Simulation summary

r2SCAN meta-GGA run on YInAl (P63/mmc), (10-13) surface finished: work function = 3.87 eV
r2SCAN meta-GGA run on hexagonal ZrO (P-62m), (10-11) surface finished: work function = 3.14 eV
r2SCAN meta-GGA run on Al6Ga2Sc3Ge (001) (C2/m, no. 12) finished: work function = 4.31 eV
r2SCAN meta-GGA run on Au3PtSc4 (211) (Im-3m, no. 229) finished: work function = 3.46 eV